First-principles data

Ba2O5Y2 (C2/m, monoclinic), (100) surface plane, terminated by O over Ba by r²SCAN -> shift of the outer O atoms toward the vacuum, relative to the slab midplane -0.16 Å
HfSi2O6 (C2/c), (110) surface, ending in O over HfO by r²SCAN -> shift of the outer O atoms toward the vacuum, relative to the slab midplane 0.15 Å